Calculated properties

compound & symmetry & system & functional & remark & result \\
\hline
Si$_2$H$_6$ adsorbate on Si-terminated CoSi$_2$(111) bearing 9.0 Cl atoms nm⁻² & - & cell cross-section 1.12 nm^2 & optB88-vdW//rev-vdW-DF2 & the same calculation in rev-vdW-DF2 missed its lab check on clean surfaces; the surface itself rearranges; may include a further rebuilding of the surface & E$_{ad}$ (negative = bound) -0.37 eV; ΔΔE_ads vs. clean surface (positive = weaker binding) 0.06 eV \\
carbon & Fd$\bar{3}$m & substitutional bismuth ($\mathrm{Bi_{C}}$), charge state q = 0, spin S = 1/2 & HSE06 (partly with r2SCAN force constants) + T-matrix and Boltzmann transport & the same calculation in r2SCAN missed its lab check; leaves out scattering by the defect's spin or reorientation; from a small supercell, whose images affect the defect strongly & κ$_L$ at 300 K with 1 × 10¹⁷ defects/cm³ 2560 W m-1 K-1; κ$_L$ at 300 K with 1 × 10¹⁸ defects/cm³ 2320 W m-1 K-1; κ$_{ph}$ (T = 300 K, n$_{def}$ = 1 × 10¹⁹ cm⁻³) 1450 W m-1 K-1; phonon thermal conductivity at 300 K and a defect density of 1 × 10²⁰ cm⁻³ 384 W m-1 K-1 \\
W & Im-3m & Ni migration by the vacancy mechanism, path: the lowest for long-range travel, on W's site, paired with a vacancy of W & DFT-PBEsol & this method missed its lab check & E$_m$(ΔV/V$_0$ = -1.5%, hydrostatic strain) 1.587 eV; E$_m$(ΔV/V$_0$ = +1.5%, hydrostatic strain) 1.588 eV; lowest migration barrier over all orientations under -2% biaxial strain in the (110) plane 1.479 eV; lowest migration barrier over all orientations under +2% biaxial strain in the (110) plane 1.476 eV; migration energy at -1% strain under uniaxial stress along [100], most favorable orientation 1.575 eV; migration energy at +1% strain under uniaxial stress along [100], most favorable orientation 1.574 eV \\
a-HfO$_2$ carrying 6.7 OH nm⁻², 3.3 nm⁻² of which were then replaced by Cl & - & recoil ejection of HfCl2 from the surface, Hf at z$_{top}$ − 3.39 Å (z$_{top}$ = highest atom), HfCl$_2$ kicked as one unit along the outward normal with its shared ligands, bonded to the surface via 5 Hf-O and 2 Cl-Hf, A = 1.19 nm², T = 0 K, 19.18 eV recoil, single trajectory, fragment = kicked atoms + ligands that went with them − any that came off & r2SCAN molecular dynamics & may be off, as the trajectory didn't conserve energy well; a learned potential made the glass & kinetic energy of the departing fragment along the surface normal at t = 14.8 fs 16.04 eV; kinetic energy of the departing fragment along the surface normal at t = 29.8 fs 11.89 eV; kinetic energy of the departing fragment along the surface normal at t = 46.3 fs 8.87 eV; kinetic energy of the departing fragment along the surface normal at t = 67.3 fs 7.12 eV; kinetic energy of the departing fragment along the surface normal at t = 88.3 fs 6.43 eV; kinetic energy of the departing fragment along the surface normal at t = 112.3 fs 4.84 eV \\
amorphous Ga-Zn-O with Ga:Zn = 1:2 & - & O atom (bonded to 2 Ga and 2 Zn; 3.75 Å from the defect) at interstitial H (charge -1; as a hydroxyl; nearest metals Zn at 2.4 Å, Zn at 2.5 Å, Ga at 2.6 Å, Zn at 2.7 Å and Ga at 3.2 Å) & HSE06 on r2SCAN geometries & such values missed their lab check; a learned potential made the glass; the structure isn't a minimum in HSE06; metals trap two of the electrons, and in HSE06 such forms are almost never as stable as charge +1; includes a lasting rearrangement of the glass & ¹⁷O C_Q -3.22 MHz \\
the gas-phase dissociative ionization e⁻ + Cu(acac)(C2Me2) → Cu(acac)⁺ + MeC≡CMe + 2 e⁻ & - & C2Me2: 2-butyne, acac: acetylacetonato & B2GP-PLYP-D3(BJ)//ωB97X-D3(BJ) & not checked against measurements; the double hybrid and the other functionals disagree & reaction threshold energy from thermochemistry at 0 K 10.16 eV \\
gaseous PdCp(OH) & - & name: (cyclopentadienyl)(hydroxo)palladium & binary-encounter-Bethe (BEB) theory on G0W0 levels//ωB97X-D3(BJ) & not checked against measurements; a ground state's spin is unsure & electron-impact ionization rate constant (Maxwellian EEDF, T$_e$ = 2 eV) 8.7e-16 m³/s; electron-impact ionization rate constant (Maxwellian EEDF, T$_e$ = 3 eV) 5.7e-15 m³/s; electron-impact ionization rate constant (Maxwellian EEDF, T$_e$ = 5 eV) 3.2e-14 m³/s; electron-impact ionization rate constant (Maxwellian EEDF, T$_e$ = 10 eV) 1.5e-13 m³/s \\
rhodium aluminide & Pm$\bar{3}$m & randomly distributed Ni_Rh substitutional defects, 11.8 defects per 100 lattice sites, i.e. 24% of the Rh sublattice & DFT-PBEsol & - & crystal density 7.70 g/cc; volume dilatation referred to a perfect lattice of as many sites (uncertain by no less than 0.5 percentage points) -1.8 % \\
fluorinated bixbyite Y2O3(111), with 3.1 bridging F per nm² & - & C atom (in C5HF6O2; bonded to H and 2 C) of reacted hexafluoroacetylacetone (enol) (split into C5HF6O2 (on Y) and H (on O)), coverage 0.52 per nm² & r2SCAN on r2SCAN+rVV10 geometries & other products may be lower; less sure, as electrons probably drifted into a level that the hole pulls down & Bader charge on C in the core-hole state, including the charge of the hole -1.25 e; change in adsorbate Bader electron population from the ground state to the core-hole state (overestimates electron transfer) 0.18 \\
oxidative addition reaction Cu(acac)(g) + HCl(g) → CuH(acac)Cl(g) & - & acac: acetylacetonate & ωB97M-V on a saddle from the learned potential OrbMol-v2 & not checked against measurements; DFT didn't confirm this saddle & triplet transition-state electronic energy versus separated reactants 197.0 kJ mol⁻¹ \\
HfF$_4$(100) + 1 HfF$_4$ unit & - & reaction HfI3* + F* → HfFI3(g) at the added Hf atom (originally bonded to 6 F), 1.52 nm^2 surface supercell & ωB97M-V//r2SCAN+rVV10 & not checked against measurements & energy to desorb the etch product 1.95 eV \\
niobium trialuminide & I4/mmm & D0₂₂, (001)[010] shear, other stress components relaxed & DFT (r2SCAN) & - & length of the most stretched Nb–Al bond at 0% shear strain 2.875 Å; length of the most stretched Nb–Al bond at 1.4% shear strain 2.897 Å; length of the most stretched Nb–Al bond at 3.5% shear strain 2.932 Å; length of the most stretched Nb–Al bond at 7% shear strain 2.996 Å; length of the most stretched Nb–Al bond at 10.5% shear strain 3.066 Å; length of the most stretched Nb–Al bond at 14% shear strain 3.144 Å \\